Calculated properties

Compound & Symmetry & Functional & Result \\
\hline
Y2O2S & P63/mmc & DFT (r2SCAN) & volume 16.5 Å³ per atom \\
sodium yttrium tetrafluoride & #123 & r2SCAN, of the electrons alone, at long wavelengths & real part of the refractive index 1.472; double refraction 0.056 \\
Sn$_{4}$AsSe$_{3}$ & #166 & DFT (r2SCAN) & total magnetic moment per atom 0.00 μ_B/atom \\
PbPd(CO$_{3}$)$_{2}$ & #2 & DFT (r2SCAN) & volume 13.3 Å³ per atom \\